DFT results

When a Si₂Ge≡Si• defect at the SiO2/Si0.5Ge0.5(001) interface, Si0.5Ge0.5 pseudomorphic to Si (Si0.5Ge0.5 side of interface 2, d = 0.8 Å) is calculated with HSE06 (remark: one site in one model; one charge is only metastable; this method failed its lab check on Si and SiC), the ε_vert(+1→0) − E_VBM(Si0.5Ge0.5) is -0.11 eV, the structural relaxation energy after vertical charging, q = +1 to q = 0 is 0.32 eV and the ΔQ (+1/0) is 3.3 amu^½ Å.

We ran HSE06 on a missing silicon atom near the interface of pseudomorphic Si0.5Ge0.5 on Si(001) (2.0 Å into the Si from interface 1, Si coordination 4) (remark: one site in one model; a metastable level; a nearby site is lower; a lower state of another sort isn't counted; this method missed its lab check; includes rebonding) and found that its ε_vert(-1→-2) − E_VBM(Si0.5Ge0.5) is 0.73 eV, its structural relaxation energy after vertical charging, q = -1 to q = -2 is 0.54 eV, its ε_vert(-2→-1) − E_VBM(Si0.5Ge0.5) is 0.20 eV, its structural relaxation energy after vertical charging, q = -2 to q = -1 is -0.01 eV and its ΔQ (-1/-2) is 9.7 amu^½ Å.